When RbKCdTe (F-43m) is calculated with PET-MAD-S 1.6 (machine-learned potential), the shear modulus (Hill average) is 8.94 GPa, the Young's modulus (Hill average) is 22.43 GPa, the elastic constant C11 is 23.75 GPa, the elastic constant C12 is 10.95 GPa, the elastic constant C44 is 11.18 GPa and the Poisson's ratio (Hill average) is 0.254.
We ran PET-OMat-S (machine-learned potential) on RbCrSe2 (R-3m) and found that its shear modulus (Hill average) is 26.07 GPa, its Young's modulus (Hill average) is 65.23 GPa, its elastic constant C11 is 85.88 GPa, its elastic constant C12 is 25.60 GPa, its elastic constant C13 is 23.27 GPa and its elastic constant C33 is 77.68 GPa.
When Sc$_2$Ir$_4$SnGe (P4/nmm) is calculated with DFT (r2SCAN), the shear modulus (Hill average) is 90.86 GPa, the Young's modulus (Hill average) is 237.7 GPa, the elastic constant C11 is 296.0 GPa, the elastic constant C12 is 176.7 GPa, the elastic constant C13 is 152.4 GPa and the elastic constant C33 is 302.6 GPa.
We ran PET-OMAD-S (machine-learned potential) on Zr$_4$B$_3$C (Pm-3m) and found that its shear modulus (Hill average) is 100.9 GPa, its Young's modulus (Hill average) is 252.3 GPa, its elastic constant C11 is 379.1 GPa, its elastic constant C12 is 63.11 GPa, its elastic constant C44 is 74.13 GPa and its Poisson's ratio (Hill average) is 0.250.
We ran rVV10 on C$_3$H$_5$Br$_5$NNb (Pna2$_1$) and found that its shear modulus (Hill average) is 5.40 GPa, its Young's modulus (Hill average) is 14.04 GPa and its Poisson's ratio (Hill average) is 0.300.
We ran PET-OMat-S (machine-learned potential) on Cr$_4$Co$_2$CAs (P-3m1) (at the lattice parameters of Cr$_4$Zn$_2$CAs) and found that its shear modulus (Hill average) is 30.64 GPa, its Young's modulus (Hill average) is 84.36 GPa, its elastic constant C11 is 160.8 GPa, its elastic constant C12 is 110.5 GPa, its elastic constant C13 is 60.81 GPa and its elastic constant C33 is 241.9 GPa.
When Ir$_4$HgIn$_3$ (P4/mmm) is calculated with MACE-MPA-0 (machine-learned potential) (remark: doubtful: it relaxed to a cell whose proportions differ from the given one's by over 8%), the shear modulus (Hill average) is 46.12 GPa, the Young's modulus (Hill average) is 127.6 GPa, the elastic constant C11 is 256.2 GPa, the elastic constant C12 is 117.3 GPa, the elastic constant C13 is 177.2 GPa and the elastic constant C33 is 193.7 GPa.
We ran PET-OMat-S (machine-learned potential) on CoCd$_2$ (Fddd) and found that its shear modulus (Hill average) is 24.97 GPa, its Young's modulus (Hill average) is 67.00 GPa, its Poisson's ratio (Hill average) is 0.342, its longitudinal speed of sound in a polycrystal is 3.471 km/s, its transverse speed of sound in a polycrystal is 1.703 km/s and its elastic Debye temperature is 216.3 K.
We ran PET-OMat-S (machine-learned potential) on PtGe (platinum monogermanide) (P6$_3$/mmc) and found that its shear modulus (Hill average) is 46.04 GPa, its Young's modulus (Hill average) is 123.3 GPa, its elastic constant C11 is 158.0 GPa, its elastic constant C12 is 95.98 GPa, its elastic constant C13 is 86.27 GPa and its elastic constant C33 is 345.7 GPa.
We ran WC on CdInSbSe (R3m) and found that its shear modulus (Hill average) is 17.56 GPa, its Young's modulus (Hill average) is 46.81 GPa, its elastic constant C11 is 74.81 GPa, its elastic constant C12 is 35.05 GPa, its elastic constant C13 is 30.59 GPa and its elastic constant C33 is 77.61 GPa.
We ran MACE-MPA-0 (machine-learned potential) on MgTa3Fe8 (R3m) and found that its shear modulus (Hill average) is 68.16 GPa, its Young's modulus (Hill average) is 181.9 GPa, its elastic constant C11 is 283.7 GPa, its elastic constant C12 is 138.0 GPa, its elastic constant C13 is 129.2 GPa and its elastic constant C33 is 284.4 GPa.
We ran PET-MAD-S 1.6 (machine-learned potential) on CaAgSb (P-6m2) and found that its shear modulus (Hill average) is 25.39 GPa, its Young's modulus (Hill average) is 64.03 GPa, its elastic constant C11 is 112.5 GPa, its elastic constant C12 is 48.85 GPa, its elastic constant C13 is 17.04 GPa and its elastic constant C33 is 53.12 GPa.
When BeSiN2 (Pca21) is calculated with PET-MAD-S 1.6 (machine-learned potential), the shear modulus (Hill average) is 161.7 GPa, the Young's modulus (Hill average) is 371.2 GPa, the highest zone-centre vibration of the computed cell is 1034 cm⁻¹, the energy relative to the Pna21 order is 107.6 meV/atom, the Poisson's ratio (Hill average) is 0.148 and the longitudinal speed of sound in a polycrystal is 11.11 km/s.
When WAlF$_6$ (Fm-3m) is calculated with MACE-MPA-0 (machine-learned potential), the shear modulus (Hill average) is 43.38 GPa, the Young's modulus (Hill average) is 114.1 GPa, the elastic constant C11 is 255.2 GPa, the elastic constant C12 is 26.50 GPa, the elastic constant C44 is 19.57 GPa and the Poisson's ratio (Hill average) is 0.315.
When Pd$_2$Al (P6$_3$/mmc) is calculated with PET-MAD-S 1.6 (machine-learned potential), the shear modulus (Hill average) is 40.99 GPa, the Young's modulus (Hill average) is 113.2 GPa, the elastic constant C11 is 228.0 GPa, the elastic constant C12 is 174.0 GPa, the elastic constant C13 is 91.11 GPa and the elastic constant C33 is 266.1 GPa.
We ran SevenNet-l3i5 (machine-learned potential) on AgNi$_3$Au$_3$In$_3$ (P3m1) and found that its shear modulus (Hill average) is 17.49 GPa, its Young's modulus (Hill average) is 49.53 GPa, its elastic constant C11 is 122.5 GPa, its elastic constant C12 is 95.70 GPa, its elastic constant C13 is 72.80 GPa and its elastic constant C33 is 152.5 GPa.
When Re$_3$TiS$_4$Te$_4$ (R3m) is calculated with MACE-MPA-0 (machine-learned potential), the shear modulus (Hill average) is 27.51 GPa, the Young's modulus (Hill average) is 72.55 GPa, the elastic constant C11 is 116.5 GPa, the elastic constant C12 is 52.41 GPa, the elastic constant C13 is 42.88 GPa and the elastic constant C33 is 95.60 GPa.
When SrPtBr$_6$ (R-3) (at the lattice parameters of SrNiBr$_6$) is calculated with DFT (r2SCAN), the shear modulus (Hill average) is 12.13 GPa, the Young's modulus (Hill average) is 32.71 GPa, the elastic constant C11 is 55.10 GPa, the elastic constant C12 is 26.67 GPa and the elastic constant C13 is 26.70 GPa.
We ran MACE-MPA-0 (machine-learned potential) on NbCrW$_4$CN$_5$ (Pm) and found that its shear modulus (Hill average) is 149.6 GPa, its Young's modulus (Hill average) is 393.7 GPa, its Poisson's ratio (Hill average) is 0.316, its longitudinal speed of sound in a polycrystal is 6.428 km/s, its transverse speed of sound in a polycrystal is 3.334 km/s and its elastic Debye temperature is 517.5 K.
When Ag$_2$ZnSiSSe$_3$ (Cm) (at the lattice parameters of Ag$_2$CdSiSSe$_3$) is calculated with MACE-MPA-0 (machine-learned potential), the shear modulus (Hill average) is 15.34 GPa, the Young's modulus (Hill average) is 40.50 GPa, the Poisson's ratio (Hill average) is 0.320, the longitudinal speed of sound in a polycrystal is 3.525 km/s, the transverse speed of sound in a polycrystal is 1.815 km/s and the elastic Debye temperature is 204.9 K.
We ran MACE-MPA-0 (machine-learned potential) on TiZr$_6$Bi (P-3) and found that its shear modulus (Hill average) is 30.77 GPa, its Young's modulus (Hill average) is 80.87 GPa, its highest zone-centre vibration of the computed cell is 171.5 cm⁻¹, its energy relative to the Pm-3 order is 4.029 meV/atom, its Poisson's ratio (Hill average) is 0.314 and its longitudinal speed of sound in a polycrystal is 3.930 km/s.
When RbYbSe2 (P63/mmc) is calculated with DFT (r2SCAN) (remark: 4f levels left out), the shear modulus (Hill average) is 25.88 GPa, the Young's modulus (Hill average) is 64.27 GPa, the elastic constant C11 is 78.06 GPa, the elastic constant C12 is 25.75 GPa and the elastic constant C13 is 22.40 GPa.
We ran PET-OMAD-S (machine-learned potential) on MgTiCl6 (P-3) and found that its shear modulus (Hill average) is 5.20 GPa, its Young's modulus (Hill average) is 12.91 GPa, its highest zone-centre vibration of the computed cell is 430.5 cm⁻¹, its energy relative to the R-3 order is -30.52 meV/atom and its Poisson's ratio (Hill average) is 0.241.
We ran DFT (r2SCAN) on La$_2$NOCl (P3m1) and found that its shear modulus (Hill average) is 32.92 GPa, its Young's modulus (Hill average) is 85.53 GPa, its elastic constant C11 is 134.3 GPa, its elastic constant C12 is 75.63 GPa and its elastic constant C13 is 39.70 GPa.